Simulation summary

Cs2Ag2TiTe4 (space group P42/mcm) was studied in PBEsol, where its conduction-band effective mass equals 0.87 m_e.